DFT-PBEsol gives HfZr2SiO8 (Cm, no. 8) (at the lattice parameters of HfZr2TiO8) a mean electron effective mass of 0.95 electron masses.